{"formula": "a-InGaZnO (In:Ga:Zn = 2:1:3)", "case": "O atom (bonded to 1 In and 3 Zn; 2.58 Å from the defect) at an O vacancy holding one H (charge -1; as H on metal; the missing O was bonded to 1 In, 1 Ga and 2 Zn; nearest metals In at 1.9 Å, Ga at 1.9 Å, Zn at 2.4 Å, Zn at 2.4 Å and Zn at 3.4 Å)", "xc": "r2SCAN", "remark": "not checked against measurements; a learned potential made the glass; it may ionize in a larger cell; metals trap two of the electrons, and in HSE06 such forms are almost never as stable as charge +1; without the cell's charged background, about 0.2 eV higher per unit of positive charge; with the core hole its sign may differ", "initial-state O 1s core-level shift (CLS) from the mean O binding energy in the defect-free film [eV]": -0.07, "initial-state O 1s core-level binding energy shift relative to the same atom in the defect-free structure [eV]": -0.05}
{"formula": "hydroxylated α-Al2O3(0001), with 15.3 bridging OH per nm²", "case": "reaction O-H* + O-MoCl4* → (O)2MoCl3* + HCl (later ligand exchange; following O-H* + MoCl5 → O-MoCl4* + HCl; the grafted Mo is bonded to one O of the surface), 1.37 nm² cell", "xc": "RPBE//r2SCAN+rVV10", "remark": "r2SCAN+rVV10 missed its lab check on barriers", "activation energy barrier (Ea) [eV]": 1.28}
{"formula": "Hf + Hf system (two neutral atoms in free space)", "case": "lowest-energy state found, with respect to the isolated atoms", "xc": "scalar-relativistic PBE0", "remark": "not checked against measurements", "energy relative to the separated atoms at R = 0.9 Å [eV]": 430.1, "energy relative to the separated atoms at R = 1 Å [eV]": 254.9}
{"formula": "single Mo adatom on the Mo_0.75Mg_0.25 surface alloy on Mo(110) (alloyed in the top layer only)", "xc": "transition-state theory on PBEsol with r2SCAN+rVV10's prefactor", "remark": "not checked against measurements; the added element's arrangement is assumed; the prefactor is assumed, and may be tenfold off", "per-path rate constant for adatom exchange with a surface atom at 25 °C [s⁻¹]": 4.8e-19, "per-path rate constant for adatom exchange with a surface atom at 100 °C [s⁻¹]": 1e-12, "per-path rate constant for adatom exchange with a surface atom at 250 °C [s⁻¹]": 1.6e-05, "per-path rate constant for adatom exchange with a surface atom at 400 °C [s⁻¹]": 0.16}
{"formula": "epsilon-Sn2Au", "case": "relaxed using the r2SCAN functional, a the shortest axis and c the longest", "xc": "r2SCAN", "Sharvin conductance per unit area through the (001) plane [×10¹⁵ S/m²]": 0.237, "Sharvin conductance per unit area through the (100) plane [×10¹⁵ S/m²]": 0.306, "Sharvin conductance per unit area through the (010) plane [×10¹⁵ S/m²]": 0.302, "Sharvin conductance per unit area through the (110) plane [×10¹⁵ S/m²]": 0.306, "Sharvin conductance per unit area through the (101) plane [×10¹⁵ S/m²]": 0.296, "Sharvin conductance per unit area through the (011) plane [×10¹⁵ S/m²]": 0.287}
{"formula": "Ru-for-Ta substitution in amorphous Ta50N32O18", "case": "mean across local environments, one per site", "xc": "RPBE on r2SCAN geometries", "remark": "not checked against measurements; a learned potential made the glass; the electronic state varies in some hops; some hops differ from the host atom's; sites were chosen for an easy hop of the host's atom", "vacancy-hop activation energy relative to Ta self-diffusion (migration barrier difference minus binding energy) [eV]": 0.71}
{"formula": "wurtzite Al0.67Sc0.33N with Gd on 8.33% of the cation sites", "case": "stress-free, one quasi-random Al28Sc16Gd4N48 cell", "xc": "r2SCAN+rVV10", "remark": "this method missed its lab check", "basal-plane high-frequency permittivity ε∞,11, 3 ∥ c": 5.28, "ion-clamped dielectric constant parallel to c": 5.46}
{"formula": "one cobalt atom on an unsupported 1H-WS2 monolayer with a pair of sulfur vacancies stacked directly above one another in the two faces", "case": "where the adatom comes to rest", "xc": "r2SCAN+rVV10", "remark": "this method missed its lab check", "absolute out-of-plane displacement from the sheet mid-plane [angstrom]": 1.86}
{"formula": "gaseous AlBr3(NHMe2)", "case": "name: tribromo(dimethylamine)aluminium", "xc": "ωB97X-D3(BJ)", "Al–Br interatomic distance (central atom to ligand) [angstrom]": 2.270, "distance between Al and N [angstrom]": 1.990, "minimum Br-Al-Br angle [°]": 114, "max. bond angle Br-Al-Br [°]": 116, "Br–Al–N valence angle [°]": 103}
{"formula": "interstitial O in amorphous In-Ga-Zn oxide (In:Ga:Zn = 2:1:1)", "case": "at a site where it rests at charge 0 as a peroxide ion, with O bonded to Zn at 2.06 Å, In at 2.18 Å, In at 2.40 Å, and O bonded to In at 2.16 Å, In at 2.19 Å, Zn at 2.28 Å", "xc": "HSE06", "remark": "a learned potential made the glass; not checked against measurements, and a related check on crystals missed; one site in one model", "ε(2-/0) − Ev [eV]": 1.32}
{"formula": "Langmuir–Hinshelwood step RhH(PF3)4* + H* → Rh(PF3)4* + H2* on the Si termination of RhSi(011) (structure type MnP, lattice constants b < a < c)", "xc": "RPBE//rev-vdW-DF2", "remark": "this method puts whole depositions too far uphill", "ΔrE for separately adsorbed species [eV]": 0.80}
{"formula": "clean Ru(0001)", "case": "TiCl4 adsorbed on a full inhibitor layer of butanethiol (bound by BuSH → C4H9S* + ½ H2; 5.7 per nm²), simulation cell cross-section 1.57 nm²", "xc": "r2SCAN+rVV10", "remark": "not checked against measurements", "molecular adsorption energy (negative if bound) [eV]": -0.66}
{"formula": "hexagonal La2O3", "sg": "P-3m1", "case": "Co on La's site, in its lowest form at each charge", "xc": "DD-r2SCAN", "remark": "the supercell may bias an open shell's anisotropy; not checked against measurements", "change in formation energy per unit tensile biaxial strain in the (001) plane for charge state -1 with the Fermi level at the valence band maximum [meV/%]": 111, "strain derivative of the defect formation energy for uniaxial stress along [100] (tensile strain positive), charge state -1, EF at the VBM, minimum over defect orientations [meV/%]": 20, "maximum strain derivative of the defect formation energy over orientations, uniaxial tension along [100], charge state -1, Fermi level at the VBM [meV/%]": 22}
{"formula": "F at the asymmetric 104° grain boundary (2 -3 5)/(-1 0 -1) in MnP-type NiSi", "case": "lowest-energy structure located, 3.16 solutes per nm²", "xc": "PBEsol + Landauer transport", "remark": "the same calculation in r2SCAN missed its lab check on pure metals' clean boundaries; the solute changed the boundary's structure; may depend on the cell's size; may not be converged", "added area-specific resistance vs. the undoped boundary [fΩ m²]": 0.23, "areal resistance [fΩ m²]": 2.08, "mean probability of electron backscattering into the (2 -3 5) grain for incidence from that grain [%]": 54.1, "mean probability of electron backscattering into the (-1 0 -1) grain for incidence from that grain [%]": 57.6, "areal Landauer conductance [×10¹⁵ S/m²]": 0.2680}
{"formula": "isolated neutral Ar–Cr atom pair", "case": "lowest-energy state found, with respect to the isolated atoms", "xc": "scalar-relativistic PBE0", "remark": "not checked against measurements", "energy relative to the separated atoms at R = 0.2 Å [eV]": 8293.0, "energy relative to the separated atoms at R = 0.25 Å [eV]": 5254.8, "energy relative to the separated atoms at R = 0.3 Å [eV]": 3446.7, "energy relative to the separated atoms at R = 0.35 Å [eV]": 2349.8, "energy relative to the separated atoms at R = 0.4 Å [eV]": 1646.1, "energy relative to the separated atoms at R = 0.45 Å [eV]": 1184.0}
{"formula": "TiCl4 on the bare In2O3(111) surface, bixbyite structure", "case": "adsorbed without dissociation, 0.56/nm²", "xc": "RPA@PBEsol//r2SCAN+rVV10", "remark": "not checked against measurements; partly dissociated, with a bond stretched by over 18%; at best metastable, as a reacted form is lower in r2SCAN+rVV10; a bond of the surface opens", "Ead (negative values indicate attraction to the surface) [eV]": -2.24}
{"formula": "4H-SiC", "case": "C-site Nb, 4H structure, niobium relaxes away from the quasi-cubic carbon site, net charge +1, 1 × 10^20 defects/cm^3, ignoring scattering by free carriers, mean over all directions", "xc": "PBEsol (partly with r2SCAN force constants) + T-matrix and Boltzmann transport", "remark": "the same calculation in r2SCAN missed its lab check on dopants that give free carriers; the defect's scattering is probably a little low; from a small supercell, whose images affect the defect strongly", "lattice thermal conductivity suppression (1 − κL/κL,0) at 300 K [%]": 71, "300 K thermal resistivity rise due to defects [m K/kW]": 5.7}
{"formula": "octafluorocyclobutane adsorbed on Si(100)-(2×1), with one OH and one H on each dimer, and every OH on the same side of the row", "case": "coverage 0.85 per nm², intact", "xc": "r2SCAN+rVV10", "shortest H-bond distance r(H···F), surface O-H donor [angstrom]": 2.01, "largest Δr(C–F) upon adsorption [angstrom]": 0.013}
{"formula": "Al dopant on the Zn sublattice at the (21-30)-plane 180° domain wall in wurtzite ZnO", "case": "IDB* wall with one kink per 2.5 unit cells, moving by kink propagation, q = +1, wall area per defect 89 Å²", "xc": "PBEsol on r2SCAN+rVV10 geometries", "remark": "not checked against measurements", "domain-wall motion barrier without the defect, for the same wall area [eV]": 0.482}
{"formula": "gaseous TiCl3", "case": "name: titanium trichloride", "xc": "B2GP-PLYP-D3(BJ)//ωB97X-D3(BJ)", "remark": "not checked against measurements", "adiabatic ionization potential [eV]": 8.76, "VEA [eV]": 1.55, "EA_ad [eV]": 2.00, "negative-ion vertical detachment energy [eV]": 2.48}
{"formula": "a-HfO2 with OH coverage of 6.7 nm⁻²", "case": "surface O atom (bonded to 3 Hf, and to Hf of the adsorbate; 3.7 Å below the adsorbate-free surface's top heavy atom; one of 2 alike) beside intact adsorbed HfF4, adsorbed at an areal density of 0.84/nm²", "xc": "r2SCAN ΔSCF on r2SCAN+rVV10 geometries", "remark": "its lab check passed, but had no case like this; one small patch, and a learned potential made the glass", "O 1s XPS peak position on a binding-energy scale zeroed at the adsorbate-free surface's vacuum level and calibrated with one measured line [eV]": 534.96, "O 1s binding energy shift relative to the substrate peak [eV]": 0.62, "O 1s XPS shift due to initial-state effects, measured from the substrate's own peak [eV]": 0.42, "screening component of the substrate-referenced oxygen 1s binding-energy shift [eV]": 0.20}
{"formula": "gas-phase reaction BH2(NEt2) → BH(NEt2) + H", "xc": "PBE0-D3(BJ)", "r(B-H), leaving ligand, reactant geometry [angstrom]": 1.198, "total Wiberg-Mayer bond order to the leaving ligand": 0.98, "relaxed force constant of the dissociating bond [N/m]": 367, "QTAIM charge of the leaving ligand in the reactant [e]": -0.64, "non-ZPE-corrected dissociation energy to fragments in their unrelaxed geometries [kJ mol⁻¹]": 450}
{"formula": "amorphous SiO2 with 4.1×10¹⁴ OH/cm²", "case": "reaction O-H* + HfCp(NMe2)3 → O-Hf(C5H5)(NMe2)2* + HNMe2 (HfCp(NMe2)3 = (cyclopentadienyl)tris(dimethylamido)hafnium) at a full inhibitor layer of 1,2,4-triazole (bound by triazole + OH* → C2H2N3* + H2O; 3.4 per nm²), 1.45 nm² supercell, gas pressure 10 Pa", "xc": "transition-state theory on HSE06-D3(BJ)//r2SCAN+rVV10", "remark": "not checked against measurements; a spectator ligand has slipped on or left its metal; from a constrained structure, not a true saddle; one patch of a glass that a learned potential made; the slab has a lower form; with estimated vibrations", "log10 of the net rate per site in s⁻¹ at 150 °C, for this reaction in the absence of competing ones": -18.0, "log10 of the net rate per site in s⁻¹ at 250 °C, for this reaction in the absence of competing ones": -15.5, "log10 of the net rate per site in s⁻¹ at 350 °C, for this reaction in the absence of competing ones": -13.8}
{"formula": "Rh_6/GaN(10-10) (clean surface)", "case": "most stable 3D or vertical isomer", "xc": "r2SCAN+rVV10", "smallest Rh-Rh separation within the cluster [angstrom]": 2.35, "min. distance to a surface nitrogen atom [angstrom]": 1.96, "cluster net charge from Bader analysis [e]": 0.11, "cluster net spin magnetic moment from Hirshfeld analysis [Bohr magnetons]": 3.9, "cluster adhesion energy referenced to the unrelaxed gas-phase cluster in its supported shape (positive means bound) [eV]": 10.76}